Simulation summary

| Compound | Case | Method | Remark | Result |
|---|---|---|---|---|
| hydroxylated α-Al2O3(0001) with 15.3 bridging OH per nm² | recoil ejection of Al from the surface, kick along the outward normal to the Al atom, which has 6 Al-O bonds to the surface and lies 1.76 Å below the highest atom, 1.37 nm² cell at 0 K, one trajectory after a recoil of 8.111 eV, the departing fragment being the kicked atoms with any ligands that hung on them, less any that have broken away | r²SCAN molecular dynamics | may be off, as the trajectory didn't conserve energy well | normal-component kinetic energy of the leaving fragment at 144.17 fs 1.31 eV; normal-component kinetic energy of the leaving fragment at 160.67 fs 1.06 eV; normal-component kinetic energy of the leaving fragment at 230.69 fs 0.26 eV; normal-component kinetic energy of the leaving fragment at 259.24 fs 0.36 eV |
| rearranged form of fluorinated monoclinic HfO2(-111), with F, then modified (O replaced by 2 F: 1.5 per nm²) | recoil ejection of HfF5 from the surface, 13.84 eV recoil along the outward surface normal applied to HfF5 as a unit, bridging ligands included, 2 Hf-O, 1 Hf-F and 5 F-Hf surface bonds, Hf 3.77 Å beneath the topmost atom, 1.31 nm² supercell, T = 0 K, single MD trajectory, fragment taken as the kicked atoms with any ligands carried along, less any that detached | r²SCAN molecular dynamics | may be off, as the trajectory didn't conserve energy well | normal-component kinetic energy of the leaving fragment at 166.11 fs 2.86 eV; normal-component kinetic energy of the leaving fragment at 195.79 fs 2.60 eV; normal-component kinetic energy of the leaving fragment at 231.21 fs 1.90 eV; normal-component kinetic energy of the leaving fragment at 278.42 fs 1.39 eV; normal-component kinetic energy of the leaving fragment at 327.51 fs 1.25 eV |